* BiZnZr₆ (space group Pm-3): r2SCAN meta-GGA modulus of rigidity 49.6 GPa, modulus of elasticity 128 GPa, Poisson's ratio 0.29, mass density 7.76 g/cm3, bulk modulus (K) 100 GPa, universal anisotropy index A^U 0.29
* Co₃Si₂Sr (space group P6/mmm): r2SCAN meta-GGA modulus of rigidity 87.7 GPa, modulus of elasticity 219 GPa, Poisson's ratio 0.25, mass density 6.21 g/cm3, bulk modulus (K) 143 GPa, universal anisotropy index A^U 0.36
* C₁₂H₂₈N₄O₂P₂ (space group P-1): r²SCAN+rVV10 modulus of rigidity 6.2 GPa, modulus of elasticity 15.7 GPa, Poisson's ratio 0.26, mass density 1.32 g/cm3, bulk modulus (K) 10.2 GPa, universal anisotropy index A^U 1.4
* La₉Mg₂Sc (space group P4/mmm): r2SCAN meta-GGA modulus of rigidity 19.0 GPa, modulus of elasticity 46.5 GPa, Poisson's ratio 0.22, mass density 5.49 g/cm3, bulk modulus (K) 27.9 GPa, universal anisotropy index A^U 0.27